* layer of atomic N on the Mo(100) surface, 5.0 N atoms/nm²: r²SCAN+rVV10 on rescaled rev-vdW-DF2 geometries (remark: the same calculation in rev-vdW-DF2 missed its lab check on pure metals) average adsorption energy per N atom relative to NH3(g) − 3/2 H2(g), negative if exothermic -1.74 eV
* layer of atomic N on the Si-terminated tetragonal WSi2(112) surface, 4.8 N atoms/nm²: RPBE on rescaled rev-vdW-DF2 geometries (remark: the same calculation in rev-vdW-DF2 missed its lab check on pure metals) average adsorption energy per N atom relative to NH3(g) − 3/2 H2(g), negative if exothermic 0.32 eV